1. tetragonal InTe (I4/mcm, #140): LDA lowest optical phonon at the zone centre (negative if imaginary) -39.84 cm⁻¹
2. monoclinic Ta3NiSi4 (Pm, #6): MACE-MPA-0 (machine-learned potential) lowest optical phonon at the zone centre (negative if imaginary) 79.08 cm⁻¹
3. trigonal ordered HgSe0.5Te0.5 (P3m1, #156): PBE lowest optical phonon at the zone centre (negative if imaginary) 16.95 cm⁻¹
4. trigonal ordered Ge0.75Si0.25 (P-3m1, #164), -1% isotropic strain within the (11-20) plane: GFN1-xTB (tight binding) lowest optical phonon at the zone centre (negative if imaginary) 42.07 cm⁻¹
5. CO2 (P3221), at 10 GPa: PBEsol lowest optical phonon at the zone centre (negative if imaginary) 213.2 cm⁻¹, mean electronic relative permittivity 3.502
6. Hf3MoN2 (Imm2): MACE-MPA-0 (machine-learned potential) lowest optical phonon at the zone centre (negative if imaginary) 88.00 cm⁻¹
7. nickeline (NiAs) (P6_3/mmc, #194), +2% isotropic strain within the (10-10) plane: PBEsol lowest optical phonon at the zone centre (negative if imaginary) 109.6 cm⁻¹
8. CuPt-ordered InGaP2 (R3m), at 1 GPa: PBEsol lowest optical phonon at the zone centre (negative if imaginary) 60.80 cm⁻¹
9. WMo2CrN4 (P3m1): PET-OMat-S (machine-learned potential) lowest optical phonon at the zone centre (negative if imaginary) 84.96 cm⁻¹
10. Ir3Ga (Pm-3m): rev-vdW-DF2 lowest optical phonon at the zone centre (negative if imaginary) 74.46 cm⁻¹
11. Al4PAs3 (Pmm2): LAK lowest optical phonon at the zone centre (negative if imaginary) 100.9 cm⁻¹
12. cubic Mg2AgCd (Fm-3m, #225), 2 GPa: WC lowest optical phonon at the zone centre (negative if imaginary) 92.45 cm⁻¹
13. tetragonal ZrO2, +1.2% uniaxial strain parallel to [110]: PBEsol lowest optical phonon at the zone centre (negative if imaginary) 103.8 cm⁻¹, mean electronic relative permittivity 5.601, long-wavelength refractive index (mean over directions) 2.367 [observed: ZrO2 (tetragonal, P42/nmc): refractive index 2.05 (film, visible region, approximate); unstrained ZrO2 (tetragonal, P42/nmc): electronic permittivity 4.9 (orientation average)]
14. tetragonal ordered BaZr0.5Ti0.5O3 (P4mm, #99), -3% (110) biaxial strain, out-of-plane dimension fixed: PBEsol lowest optical phonon at the zone centre (negative if imaginary) 101.7 cm⁻¹
15. ZrRuN2 (R-3m): PET-OMat-S (machine-learned potential) lowest optical phonon at the zone centre (negative if imaginary) 73.45 cm⁻¹
16. In2AlNSb2 (Imm2): PET-OMAD-S (machine-learned potential) lowest optical phonon at the zone centre (negative if imaginary) 18.51 cm⁻¹
17. orthorhombic Ge (Cmcm, #63): r2SCAN lowest optical phonon at the zone centre (negative if imaginary) 32.93 cm⁻¹
18. AuHO2, 2D sheet: PW91 (remark: doubtful) lowest optical phonon at the zone centre (negative if imaginary) 211.2 cm⁻¹
19. orthorhombic TeGeO4 (Cmmm, #65): SevenNet-l3i5 (machine-learned potential) lowest optical phonon at the zone centre (negative if imaginary) 48.24 cm⁻¹
20. half-Heusler MgNiBi: r2SCAN lowest optical phonon at the zone centre (negative if imaginary) 154.7 cm⁻¹
21. tetragonal PdSi (P4/nmm, #129): PBE lowest optical phonon at the zone centre (negative if imaginary) 126.1 cm⁻¹
22. tetragonal Fe4Co3Pd (P4/mmm, #123): EAM (force field) lowest optical phonon at the zone centre (negative if imaginary) 82.01 cm⁻¹
23. rocksalt ZrN, +3% isotropic strain within the (110) plane: SevenNet-l3i5 (machine-learned potential) lowest optical phonon at the zone centre (negative if imaginary) 368.9 cm⁻¹
24. cubic Fe5CdO8 (F-43m, #216): SevenNet-l3i5 (machine-learned potential) lowest optical phonon at the zone centre (negative if imaginary) 105.4 cm⁻¹